First-principles data

| Formula | System | Method | Remark | Result |
|---|---|---|---|---|
| pristine (110) facet of Mo | ordered monolayer of the amine C4H11N (R-NH2 → RNH2*, R = butyl) | optB88-vdW on rev-vdW-DF2 geometries | not checked against measurements; a small difference, which magnifies errors | energy change per molecule added on taking the packing density from 3.58 to 4.09 per nm² (negative if energy is released) -0.8 eV; energy change per molecule added on taking the packing density from 4.09 to 4.77 per nm² (negative if energy is released) -1.4 eV |
| pristine (111) facet of Au | ordered monolayer of the alkyne C10H18 (R-C≡CH → RCC* + ½ H2, R = octyl) | rev-vdW-DF2 | not checked against measurements; without the herringbone reconstruction; a small difference, which magnifies errors | energy change per molecule added on taking the packing density from 3.92 to 4.58 per nm² (negative if energy is released) -0.4 eV; energy change per molecule added on taking the packing density from 4.58 to 5.49 per nm² (negative if energy is released) -0.3 eV |
| bare Cu(111) | ordered monolayer of the amine C4H11N (R-NH2 → RNH2*, R = butyl) | rev-vdW-DF2 | not checked against measurements; a small difference, which magnifies errors | energy change per molecule added on taking the packing density from 3.64 to 4.55 per nm² (negative if energy is released) -0.7 eV |
| clean (0001) surface of ruthenium | inhibitor layer of hexamethyldisilazane (bound by SiMe3(NHSiMe3) → Si2C6H18N* + ½ H2), cell footprint 1.57 nm² | rev-vdW-DF2//r2SCAN+rVV10 | r2SCAN+rVV10 missed its lab check on layers' densities and losses; its electronic state is in doubt | differential reaction energy per molecule between coverages of 1.9 and 2.5 nm⁻² -0.26 eV |
| clean (111) surface of platinum | inhibitor layer of bis(dimethylamino)dimethylsilane (bound by SiMe2(NMe2)2 → SiC6H17N2* + ½ H2), cell footprint 1.67 nm² | r2SCAN+rVV10 | this method missed its lab check on layers' densities and losses | differential reaction energy per molecule between coverages of 0 and 0.6 nm⁻² -2.24 eV |
| amorphous WO₃ with 4.1 OH/nm² (model of the native oxide on W) | inhibitor layer of butanethiol (bound by BuSH + OH* → C4H9S* + H2O), cell footprint 1.46 nm² | HSE06-D3(BJ)//r2SCAN+rVV10 | r2SCAN+rVV10 missed its lab check on layers' densities and losses; one patch of a glass that a learned potential made; this layer may not form | differential reaction energy per molecule between coverages of 0 and 0.7 nm⁻² -0.34 eV; differential reaction energy per molecule between coverages of 0.7 and 1.4 nm⁻² -0.20 eV; differential reaction energy per molecule between coverages of 1.4 and 2 nm⁻² 0.16 eV; differential reaction energy per molecule between coverages of 2 and 2.7 nm⁻² 0.14 eV; differential reaction energy per molecule between coverages of 2.7 and 3.4 nm⁻² 0.27 eV |
| TiN(111) with θ(O) = 1 at the next N sites and θ(H) = 1/3 on top of the O | inhibitor layer of bis(dimethylamino)dimethylsilane (bound by SiMe2(NMe2)2 + H* → SiC4H12N* + C2H7N), cell footprint 1.62 nm² | RPBE//r2SCAN+rVV10 | r2SCAN+rVV10 missed its lab check on layers' densities and losses; sensitive to the site; some protons have moved; this layer may not form | differential reaction energy per molecule between coverages of 0 and 0.6 nm⁻² -0.98 eV; differential reaction energy per molecule between coverages of 0.6 and 1.2 nm⁻² 0.07 eV; differential reaction energy per molecule between coverages of 1.2 and 1.8 nm⁻² 0.84 eV; differential reaction energy per molecule between coverages of 1.8 and 2.5 nm⁻² 1.53 eV |
| pristine (0001) facet of Co | ordered monolayer of the phosphonic acid C12H27O3P (R-PO(OH)2 → RPO3* + H2, R = dodecyl) | optB88-vdW on rev-vdW-DF2 geometries | not checked against measurements; a small difference, which magnifies errors | energy change per molecule added on taking the packing density from 3.17 to 3.81 per nm² (negative if energy is released) -0.9 eV; energy change per molecule added on taking the packing density from 3.81 to 4.76 per nm² (negative if energy is released) -5.4 eV |
| HfO₂(001) (monoclinic, clean surface) | ordered monolayer of the amine C10H6F17N (R-NH2 → RNH2*, R = 1H,1H,2H,2H-perfluorodecyl) | r2SCAN+rVV10 on rev-vdW-DF2 geometries | not checked against measurements; a small difference, which magnifies errors; at one density or more, includes a rearrangement of the surface | energy change per molecule added on taking the packing density from 1.90 to 2.53 per nm² (negative if energy is released) -3.4 eV; energy change per molecule added on taking the packing density from 2.53 to 3.79 per nm² (negative if energy is released) -2.1 eV |
| a-SiO₂ with a surface OH coverage of 4.1 per nm² | inhibitor layer of butyltrihydroxysilane (bound by Si(nBu)(OH)3 + H* → SiC4H11O2* + H2O), cell footprint 1.45 nm² | rev-vdW-DF2//r2SCAN+rVV10 | r2SCAN+rVV10 missed its lab check on layers' densities and losses; one patch of a glass that a learned potential made; the slab has a lower form | differential reaction energy per molecule between coverages of 0 and 0.7 nm⁻² -0.99 eV; differential reaction energy per molecule between coverages of 0.7 and 1.4 nm⁻² -0.66 eV; differential reaction energy per molecule between coverages of 1.4 and 2.1 nm⁻² -0.71 eV; differential reaction energy per molecule between coverages of 2.1 and 2.8 nm⁻² -0.68 eV; differential reaction energy per molecule between coverages of 2.8 and 3.4 nm⁻² -0.32 eV |
| Si(111):H (1 H per topmost Si) | ordered monolayer of the alkyne C8H6 (Si-H* + R-C≡CH → Si-CH=CHR*, R = phenyl) | optB88-vdW on rev-vdW-DF2 geometries | not checked against measurements; a small difference, which magnifies errors | energy change per molecule added on taking the packing density from 3.13 to 3.91 per nm² (negative if energy is released) -3.1 eV; energy change per molecule added on taking the packing density from 3.91 to 5.21 per nm² (negative if energy is released) -2.0 eV |
| Cu₂O(100) with bridging OH at an areal density of 5.6/nm², standing in for copper's native oxide | inhibitor layer of acetylacetone (enol) (bound by Hacac + OH* → C5H7O2* + H2O), cell footprint 1.43 nm² | optB88-vdW//r2SCAN+rVV10 | r2SCAN+rVV10 missed its lab check on layers' densities and losses | differential reaction energy per molecule between coverages of 0 and 0.7 nm⁻² -0.29 eV; differential reaction energy per molecule between coverages of 0.7 and 1.4 nm⁻² -0.35 eV; differential reaction energy per molecule between coverages of 1.4 and 2.1 nm⁻² -0.43 eV; differential reaction energy per molecule between coverages of 2.1 and 2.8 nm⁻² -0.53 eV; differential reaction energy per molecule between coverages of 2.8 and 3.5 nm⁻² 1.17 eV |
| a-Al₂O₃ with a surface OH coverage of 7.2 per nm² | inhibitor layer of octylphosphonic acid (bound by OctPO3H2 → OctPO3H2*), cell footprint 1.11 nm² | ωB97M-V//r2SCAN+rVV10 | r2SCAN+rVV10 missed its lab check on layers' densities and losses; one patch of a glass that a learned potential made; some protons have moved; the slab has a lower form | differential reaction energy per molecule between coverages of 0 and 0.9 nm⁻² -2.70 eV; differential reaction energy per molecule between coverages of 0.9 and 1.8 nm⁻² -2.51 eV; differential reaction energy per molecule between coverages of 1.8 and 2.7 nm⁻² -2.02 eV; differential reaction energy per molecule between coverages of 2.7 and 3.6 nm⁻² -2.47 eV; differential reaction energy per molecule between coverages of 3.6 and 4.5 nm⁻² -2.04 eV; differential reaction energy per molecule between coverages of 4.5 and 5.4 nm⁻² -0.95 eV |
| amorphous Si3N4 with 4.3 NH2 and 4.3 NH per nm² | inhibitor layer of 1,2-ethanedithiol (bound by ethanedithiol + NH2* → C2H5S2* + NH3), 1.16 nm² cell | optB88-vdW//r2SCAN+rVV10 | r2SCAN+rVV10 missed its lab check on layers' densities and losses; one patch of a glass that a learned potential made; the slab has a lower form; this layer may not form | differential reaction energy per molecule between coverages of 0 and 0.9 nm⁻² -0.57 eV; differential reaction energy per molecule between coverages of 0.9 and 1.7 nm⁻² -0.45 eV; differential reaction energy per molecule between coverages of 1.7 and 2.6 nm⁻² -0.52 eV; differential reaction energy per molecule between coverages of 2.6 and 3.4 nm⁻² -0.12 eV; differential reaction energy per molecule between coverages of 3.4 and 4.3 nm⁻² 0.16 eV |
| pristine (110) facet of W | ordered monolayer of the carboxylic acid C13H10O2 (R-COOH → RCOO* + ½ H2, R = biphenyl-4-yl) | rev-vdW-DF2 | not checked against measurements; a small difference, which magnifies errors | energy change per molecule added on taking the packing density from 4.04 to 4.72 per nm² (negative if energy is released) -3.0 eV |
| a-Ta₂O₅ with a surface OH coverage of 4.7 per nm² | inhibitor layer of butanethiol (bound by BuSH + OH* → C4H9S* + H2O), cell footprint 1.27 nm² | r2SCAN+rVV10 | this method missed its lab check on layers' densities and losses; one patch of a glass that a learned potential made; the full layer is unfavourable at 200 °C and 100 Pa; the slab has a lower form | differential reaction energy per molecule between coverages of 2.4 and 3.1 nm⁻² 0.10 eV; differential reaction energy per molecule between coverages of 3.1 and 3.9 nm⁻² 0.41 eV |
| clean GaN(10-10) surface | ordered monolayer of the thiol C8H18S (R-SH → RS* + H*, R = octyl, H* on a surface anion) | optB88-vdW on rev-vdW-DF2 geometries | not checked against measurements; a small difference, which magnifies errors | energy change per molecule added on taking the packing density from 2.43 to 3.04 per nm² (negative if energy is released) -4.2 eV; energy change per molecule added on taking the packing density from 3.04 to 4.06 per nm² (negative if energy is released) -3.5 eV |
| pristine (111) facet of Ir | ordered monolayer of the phosphonic acid C12H27O3P (R-PO(OH)2 → RPO3H* + ½ H2, R = dodecyl) | BEEF-vdW on rev-vdW-DF2 geometries | not checked against measurements; a thicker slab probably binds a little more strongly; a small difference, which magnifies errors | energy change per molecule added on taking the packing density from 3.93 to 4.49 per nm² (negative if energy is released) -0.1 eV; energy change per molecule added on taking the packing density from 4.49 to 5.24 per nm² (negative if energy is released) -2.4 eV |
| bare Ni(111) | ordered monolayer of the thiol C4H10S (R-SH → RS* + ½ H2, R = butyl) | BEEF-vdW on rev-vdW-DF2 geometries | not checked against measurements; a small difference, which magnifies errors | energy change per molecule added on taking the packing density from 3.85 to 4.81 per nm² (negative if energy is released) -1.8 eV; energy change per molecule added on taking the packing density from 4.81 to 5.50 per nm² (negative if energy is released) -0.8 eV |
| hydroxylated hexagonal La₂O₃(0001) (10.0 OH/nm²) | inhibitor layer of aniline (bound by aniline + OH* → C6H6N* + H2O), cell footprint 1.20 nm² | optB88-vdW//r2SCAN+rVV10 | r2SCAN+rVV10 missed its lab check on layers' densities and losses; sensitive to the site; the slab has a lower form | differential reaction energy per molecule between coverages of 0 and 0.8 nm⁻² 0.14 eV; differential reaction energy per molecule between coverages of 0.8 and 1.7 nm⁻² 0.31 eV; differential reaction energy per molecule between coverages of 1.7 and 2.5 nm⁻² 0.21 eV |